First-principles data

The etch step (*O)SiF3 + HF(g) → *OH + SiF4(g) (HF breaking the last Si-O back bond; once the site has reacted with 2 HF) on α-SiO₂ (cristobalite) (101) functionalized with 4.9 NH₂ groups per nm² (A_cell = 1.63 nm²) was studied in HSE06-D3(BJ)//r2SCAN+rVV10 with a CCSD(T) cluster correction (remark: not checked against measurements; the surface is metastable, as it has a lower form), where its adsorption energy before reaction (negative if bound) equals -0.71 eV, its reaction energy (from the separated reactants to the separated products) equals 0.21 eV and its reaction energy (from the separated reactants to the adsorbed products, before desorption) equals -0.21 eV.
Within HSE06-D3(BJ)//r2SCAN+rVV10, the etch step (*Si)SiBr3 + Br(g) → *Si• + SiBr4(g) (Br• breaking the last Si-Si back bond; once the site has reacted with 2 HBr) on Si(111) whose top-layer Si atoms each carry one H (1.15 nm² slab cell) (remark: not checked against measurements; without the halogen atom's spin-orbit coupling) is found to have an adsorption energy before reaction (negative if bound) of -0.33 eV and a reaction energy (from the separated reactants to the separated products) of -1.79 eV.
The reaction O-H* + AlMe3 → O-AlMe2* + CH4 (first ligand exchange) on β-Si₃N₄(0001) surface with 6.0 OH/nm² and 6.0 NH/nm² (A_cell = 1.50 nm²) was studied in r2SCAN+rVV10 (remark: not checked against measurements), where its adsorption energy before reaction (negative if bound) equals -1.20 eV, its reaction energy (from the separated reactants to the separated products) equals -2.00 eV, its reaction energy (from the separated reactants to the separated products, at the best site found) equals -2.22 eV, its reaction energy (from the separated reactants to the adsorbed products, before desorption) equals -2.29 eV and its desorption energy of the gaseous product equals 0.29 eV.
Within HSE06-D3(BJ)//r2SCAN+rVV10, the etch step (*Ge)GeH2Cl + H2O(g) → *GeH + GeH2Cl(OH)(g) (H2O breaking the last Ge-Ge back bond) on Ge(111), with one H on each top Ge atom (1.25 nm² cell) (remark: not checked against measurements) is found to have an adsorption energy before reaction (negative if bound) of -0.22 eV, a reaction energy (from the separated reactants to the separated products) of 0.63 eV, a reaction energy (from the separated reactants to the adsorbed products, before desorption) of 0.34 eV and a desorption energy of the gaseous product of 0.29 eV.
The reaction O-H* + In(acac)3 → O-In(acac)2* + Hacac (first ligand exchange) on hydroxylated α-Al₂O₃ (0001) with a bridging OH density of 15.3 nm⁻² (A_cell = 1.37 nm²) was studied in RPBE//r2SCAN+rVV10 (remark: not checked against measurements), where its adsorption energy before reaction (negative if bound) equals 1.19 eV, its reaction energy (from the separated reactants to the separated products) equals 1.41 eV, its reaction energy (from the separated reactants to the separated products, at the best site found) equals 1.06 eV, its reaction energy (from the separated reactants to the adsorbed products, before desorption) equals 2.19 eV and its desorption energy of the gaseous product equals -0.78 eV.